Calculated properties

With r2SCAN+rVV10, we obtain for MgHg₂Cd₂Te₅ (space group I4̄m2, #119) a modulus of elasticity in shear of 13 GPa and a Young's modulus E of 36 GPa.
Calculations on GeIrTe (space group Pbca, #61) with r2SCAN meta-GGA yield a theoretical density of 10.89 g/cm3 and an E_coh of 4.87 eV per atom.
Calculations on Sc15RuGe32 (space group Cm) with r2SCAN meta-GGA yield a theoretical energy band gap of 0.00 eV.
With DFT (PBEsol), we obtain for AuTi5N4 (space group R-3m) (compare: mixture) a PBEsol band gap of 0.00 eV.
With r2SCAN meta-GGA, we obtain for InAl₂N₃ (110) (space group Cmc2₁, #36) a specific surface energy of 2.05 J/m^2.
With RPBE, we obtain for TmCoC₂ (100) (space group Amm2, #38) a RPBE molecular adsorption energy of NH₃ of -0.89 eV.
Calculations on Zn2Ti3O8 (space group P4332) with r2SCAN meta-GGA yield a V/N of 11.3 Å^3/atom.
With HSE06 hybrid DFT, we obtain for wurtz-stannite Cu₂CdSiSe₄ a theoretical direct band gap of 1.62 eV.
With r2SCAN meta-GGA, we obtain for strontium stannate (SrSnO₃) (space group R3̄, #148) a modulus of elasticity in shear of 50 GPa and a Young's modulus E of 132 GPa.
With r2SCAN meta-GGA, we obtain for CrVO4-type indium phosphate a theoretical density of 4.78 g/cm3, an energy above the lowest-energy combination of other phases of -60 meV atom⁻¹ and an E_coh of 5.09 eV per atom. When it is measured, the density is 4.9 g/cm³ (orthorhombic, 298 K).
With r2SCAN meta-GGA, we obtain for V10BeSi2C3 (space group Cmmm) (no spin) a theoretical density of 5.81 g/cm3, an E_coh of 5.72 eV per atom and a DOS at the Fermi level of 0.379 per eV per atom.
With HSEsol, we obtain for MgSnSb₂ (space group I4̄2d, #122) a theoretical energy band gap of 1.05 eV.
With r2SCAN+rVV10, we obtain for Li₂MgPb (space group Fm3̄m, #225) a formation enthalpy of -0.30 eV per atom.
Calculations on ThAl₃ (space group P6₃/mmc, #194) with r2SCAN meta-GGA yield a modulus of elasticity in shear of 46 GPa and a Young's modulus E of 117 GPa.
With r2SCAN meta-GGA, we obtain for lanthanum metaborate (LaB₃O₆) (space group C2/c, #15) a theoretical density of 4.20 g/cm3, an energy above the lowest-energy combination of other phases of 7 meV atom⁻¹ and an E_coh of 6.93 eV per atom. When it is measured, the density is 4.219 g/cm³ (single crystal, calculated from X-ray cell).
Calculations on Sc₂O (101) (space group I4₁/amd, #141) with r2SCAN meta-GGA yield a specific surface energy of 1.49 J/m^2.
With r2SCAN meta-GGA, we obtain for Nb at infinite dilution in Hf₆C₅N (space group C2/m, #12) a ΔH_sol(Nb on Hf site) of -1.20 eV, a solution energy of Nb on the Hf site at saturation of 0.13 eV and a change in supercell volume on replacing one hafnium atom with niobium of -2.7 Å3.
With the study of adsorption in BEEF-vdW (on RPBE's structures), we obtain for ZrCoZn (130) (space group Cmcm, #63) a Bayesian error estimate σ for the adsorption energy of hydrogen (BEEF-vdW) of 0.05 eV.
With r2SCAN meta-GGA, we obtain for TiCoP (space group Pnma, #62) a theoretical density of 6.36 g/cm3, an energy above the lowest-energy combination of other phases of -153 meV atom⁻¹, an E_coh of 5.40 eV per atom and a DOS at the Fermi level of 0.17 per eV per atom.
Calculations on Cu₂Te₃ (space group C2/m, #12) with optB86b-vdW yield a formation enthalpy of 0.00 eV per atom.
Calculations on Sr₃Sc₂O₆ (space group I4/mmm, #139) with r2SCAN+rVV10 yield a theoretical density of 4.56 g/cm3, an energy above the lowest-energy combination of other phases of 43 meV atom⁻¹ and an E_coh of 6.28 eV per atom.
Calculations on molybdenum diphosphide (MoP₂) (space group Cmc2₁, #36) with r2SCAN meta-GGA yield a V/N of 14.8 Å^3/atom.
With derived from HSE06, and from the study of doping limits (r2SCAN, against HSE06's band edges), we obtain for o-zirconium(IV) nitride a width of the Fermi-level window between the doping limits of 1.49 eV.
With HSE06 hybrid DFT, we obtain for Cu2HgSiTeS3 (space group Cm) a theoretical direct band gap of 1.34 eV, a theoretical density of 5.58 g/cm3 and an energy above the lowest-energy combination of other phases of 82 meV atom⁻¹.